Simulation summary

Crystal; Symmetry; Method; Result
Na2PdSe2; Cmc21; Boltzmann equation in r2SCAN+rVV10; "share of the lattice thermal conductivity that is tunnelling between modes at 300 K by the Boltzmann equation in r2SCAN 9.00 %; ratio of the best direction's lattice thermal conductivity to the worst's at 300 K by the Boltzmann equation in r2SCAN 4.92; lattice thermal conductivity in its worst direction at 300 K by the Boltzmann equation in r2SCAN 0.77 W/(m K); mean width of the phonons, as a share of their frequency, at 300 K by the Boltzmann equation in r2SCAN 3.40 %; mean lattice thermal conductivity in r2SCAN with dispersion forces at 300 K 1.84 W/(m K)"
monoclinic As3 O12 Sb1 W2; Pm; Boltzmann equation in r2SCAN; "share of the lattice thermal conductivity that is tunnelling between modes at 300 K by the Boltzmann equation in r2SCAN 6.72 %; ratio of the best direction's lattice thermal conductivity to the worst's at 300 K by the Boltzmann equation in r2SCAN 1.79; lattice thermal conductivity in its worst direction at 300 K by the Boltzmann equation in r2SCAN 4.01 W/(m K); mean width of the phonons, as a share of their frequency, at 300 K by the Boltzmann equation in r2SCAN 1.75 %; mean lattice thermal conductivity at 300 K by the Boltzmann equation in r2SCAN 5.18 W/(m K)"